crystal; symmetry; case; functional; result
GaInSSe; No. 160; under biaxial strain of +0.8% in the (0001) plane; PBE+D3(BJ); strain component in the direction normal to (0001) -0.534 %
SiSn; No. 166; -; DFT-LDA; "stiffness matrix element C13 37.45 GPa; stiffness matrix element C33 130.4 GPa; stiffness matrix element C44 31.10 GPa; Poisson's ratio (Voigt–Reuss–Hill average) 0.289; Vickers hardness predicted by an empirical model 4.401 GPa; longitudinal sound speed in the polycrystalline material 4.555 km s⁻¹"